{"formula": "non-crystalline SiO₂ with 4.1 OH groups per square nanometre and Mo(=NtBu)2(NMe2) grafted onto O by dimethylamine elimination between Mo(=NtBu)2(NMe2)2 and a surface O-H group", "case": "reaction Mo(NtBu)2(NMe2)* + H2 → MoH(NtBu)(NHtBu)(NMe2)*, 1.45 nm² cell, gas at 10 Pa", "xc": "transition-state theory on r2SCAN+rVV10", "remark": "not checked against measurements; one patch of a glass that a learned potential made; the slab has a lower form; with estimated vibrations", "log10 of the attempt frequency for reaction from the adsorbed state in s⁻¹ at 250 °C": 10.2, "decadic logarithm of the rate coefficient in s⁻¹ for reaction out of the adsorbed state at 250 °C": -3.3}
{"formula": "bare Ru(0001)", "case": "reaction Ru(tmm)(CO)3 → C7H5O3Ru* + H* (by C-H scission; Ru(tmm)(CO)3 = tricarbonyl(trimethylenemethane)ruthenium) at a full inhibitor layer of (dimethylamino)trimethylsilane (bound by SiMe3(NMe2) → SiC5H14N* + ½ H2; 1.9 per nm²), 1.57 nm² cell, gas at 10 Pa", "xc": "transition-state theory on r2SCAN+rVV10", "remark": "not checked against measurements; from a constrained structure, not a true saddle; the inhibitors move aside, over an unknown barrier; the rate leaves out the wait in a deeper state, so may be far too fast; the top may be a constrained point on the way into the layer; with estimated vibrations", "log10 of the attempt frequency for reaction from the adsorbed state in s⁻¹ at 250 °C": 12.1, "decadic logarithm of the rate coefficient in s⁻¹ for reaction out of the adsorbed state at 250 °C": 2.9}
{"formula": "amorphous Si3N4 with 4.3 NH2 and 4.3 NH per nm²", "case": "reaction [C11H19O2]* + Mo(CO)6 → [C11H19O2]Mo(CO)5* + CO at a full inhibitor layer of 2,2,6,6-tetramethyl-3,5-heptanedione (enol) (bound by Hthd + NH2* → C11H19O2* + NH3; 1.7 per nm²), less one molecule per cell,, 1.16 nm² cell, gas at 10 Pa", "xc": "transition-state theory on r2SCAN+rVV10", "remark": "not checked against measurements; its edge-sharing tetrahedra may be unusually reactive; one patch of a glass that a learned potential made; the reference layer relaxed to a lower form; the slab has a lower form; with estimated vibrations", "log10 of the attempt frequency for reaction from the adsorbed state in s⁻¹ at 250 °C": 12.2, "decadic logarithm of the rate coefficient in s⁻¹ for reaction out of the adsorbed state at 250 °C": -3.8}
{"formula": "bare W(110)", "case": "reaction Hf(NMe2)4 → Hf(NMe2)3* + NMe2* (Hf(NMe2)4 = tetrakis(dimethylamido)hafnium) at a full inhibitor layer of ethanol (bound by EtOH → C2H5O* + ½ H2; 6.7 per nm²), 1.48 nm² cell, gas at 10 Pa", "xc": "transition-state theory on r2SCAN+rVV10", "remark": "not checked against measurements; a higher saddle may lie on the way; the inhibitors move aside, over an unknown barrier; with estimated vibrations", "log10 of the attempt frequency for reaction from the adsorbed state in s⁻¹ at 250 °C": 8.2, "decadic logarithm of the rate coefficient in s⁻¹ for reaction out of the adsorbed state at 250 °C": -28.3}